Calculations on Ta3Ti (P4/mmm) with r²SCAN yield a ⟨q_Bader⟩(Ti) of 0.98 e and a ⟨q_Bader⟩(Ta) of -0.33 e.